* YIn4N5 (I4/mmm): DFT-LDA (remark: doubtful: it includes the strain energy of another functional's geometry) heat of formation -0.44 eV/atom
* C15 ScAl2 (Fd-3m): GGA-PBEsol (remark: without LO-TO splitting) highest Γ-point phonon frequency 475 cm-1
* palladium diantimonide (PdSb2) (C2/c), -1.2% (001) biaxial strain: GGA-PBE (remark: doubtful: the gap is so narrow that the bands may be crossed or inverted) calculated bandgap 0.12 eV [experiment: unstrained PdSb2 (Pa-3): band gap = 0 eV (a metal, no gap)]
* Hf2CoNi3Si4 (C222), +1.5% biaxial strain in the (001) plane: rSCAN magnetic moment per atom 0.14 Bohr magnetons per atom
* ordered Si0.5Ge0.25Sn0.25 (P3m1), 1 GPa: r²SCAN (remark: without LO-TO splitting) highest Γ-point phonon frequency 464 cm-1
* IrNiCuAl (P4mm): GGA-PBEsol near-Fermi-level density of states (DOS, window half-width ≈ 0.2 eV) 0.665 states/eV per atom, Fermi-surface average of v_F 3.181 10⁵ m/s
* MnFe2Ni9 (P-3m1), -1.5% strain applied along the [11-20] axis: GGA-PBEsol near-Fermi-level density of states (DOS, window half-width ≈ 0.4 eV) 0.829 states/eV per atom, DOS spin polarization near E_F -32.55 %, max. atomic spin moment m_s 3.056 μB, strain-induced change in total energy 2.421 meV per atom, uniaxial stress (+ tensile, − compressive) -4.952 GPa
* Pb2TiSnO6 (P4/mmm), at 10 GPa: r²SCAN calculated minimum direct band gap 2.153 eV
* ordered In0.25Ga0.75Te (P3m1): DFT-LDA calculated bandgap 0.25 eV
* ordered Cd0.5Zn0.5Te (P-4m2): PET-MAD-S 1.6 (machine-learned potential) (remark: without LO-TO splitting) highest Γ-point phonon frequency 173 cm-1
* Ba3SnHf2O9 (P4/mmm): MACE-MPA-0 (machine-learned potential) bulk modulus B_0 149 GPa
* antiperovskite Ca3PbO: SevenNet-l3i5 (machine-learned potential) Voigt–Reuss–Hill shear modulus 33.21 GPa, VRH-averaged elastic modulus E 84.28 GPa, elastic constant C11 100.2 GPa, elastic constant C12 41.10 GPa, elastic constant C44 35.90 GPa, ν (Hill average) 0.269
* SrPbHfTiO6 (Pmm2), -2.4% strain applied along the [100] axis: GGA-PBEsol maximum first-shell bond length around strontium 3.135 Å, average lateral strain 0.800 %
* Y2CNIBr, two-dimensional structure, in the La2CNIBr lattice: GGA-PBEsol mean nearest-neighbour distance 2.193 Å, thickness t measured between outermost atomic centres 6.314 Å, average distance from the Y site to the atoms in its nearest-neighbour shell 2.548 Å
* InAlSbAs (Pmm2): PET-MAD-S 1.6 (machine-learned potential) V/N 28.7 Å³/atom
* tantalum pentoxide (Ta2O5) (Pbam): GGA-PBE static dielectric constant κ 13.1 [experiment: Ta2O5 (phase not stated): static permittivity = 26 (approximate)]
* AlBNAs (P-6m2): PET-MAD-S 1.6+D3(BJ) (machine-learned potential) (remark: without LO-TO splitting) highest Γ-point phonon frequency 952 cm-1
* In3AlSb2P2 (Amm2): PET-OMat-S+D3(BJ) (machine-learned potential) Θ_D (elastic) 247.9 K
* HfZrCN (P3m1): PW91 V/N 12.5 Å³/atom
* ordered MoSe0.5Te1.5 (P3m1): GGA-PBE electron effective mass 0.48 m₀
* ScAlNb2O8 (C222): optB88-vdW (remark: doubtful) direction-averaged hole mass m_h (harmonic mean) 3.590 m₀
* molybdenum disulfide (MoS2), two-dimensional structure, +3.6% in-plane biaxial strain: DFT-LDA calculated minimum direct band gap 1.483 eV
* cubic potassium aluminate, in the RbAlO2 lattice: HSE06@PBE calculated bandgap 4.44 eV
* Li3PS4 (I-42m), at 5 GPa: GGA-PBE (remark: without LO-TO splitting) highest Γ-point phonon frequency 544 cm-1